When a Sb vacancy (VSb) in calcium zinc antimonide (CaZn₂Sb₂) (#164) (in the growth limit that most favours this defect) is calculated with r2SCAN+rVV10 with HSE06 band edges (remark: further charges may be stable), the formation energy E_f of the defect with charge +1 for a Fermi level at the top of the valence band is 2.12 eV, the formation energy E_f of the defect with charge -1 for a Fermi level at the top of the valence band is 2.22 eV, the formation energy E_f of the defect with charge -2 for a Fermi level at the top of the valence band is 2.53 eV and the formation energy E_f of the defect with charge -3 for a Fermi level at the top of the valence band is 2.99 eV.

We ran r2SCAN with HSE06 band edges on interstitial H in CuPN2 (I-42d) (in equilibrium with the phases into which the crystal would decompose) (remark: further charges may be stable) and found that its formation energy E_f of the defect with charge +1 for a Fermi level at the top of the valence band is 0.73 eV, its formation energy E_f of the defect with charge 0 for a Fermi level at the top of the valence band is 2.94 eV and its formation energy E_f of the defect with charge -1 for a Fermi level at the top of the valence band is 5.10 eV.

When Ti on Al's site in CuAlBr4 (P-42c) (in equilibrium with the phases into which the crystal would decompose) is calculated with r2SCAN+rVV10 with HSE06 band edges, the formation energy E_f of the defect with charge +1 for a Fermi level at the top of the valence band is -0.40 eV, the formation energy E_f of the defect with charge 0 for a Fermi level at the top of the valence band is 0.91 eV and the formation energy E_f of the defect with charge -1 for a Fermi level at the top of the valence band is 3.87 eV.

We ran r2SCAN with HSE06 band edges on a substitutional Li impurity at the Ca site (LiCa) in TiCaSiO₅ (#15) (in the growth limit that most favours this defect) and found that its formation energy E_f of the defect with charge +2 for a Fermi level at the top of the valence band is 0.27 eV, its formation energy E_f of the defect with charge 0 for a Fermi level at the top of the valence band is 1.94 eV and its formation energy E_f of the defect with charge -1 for a Fermi level at the top of the valence band is 3.08 eV.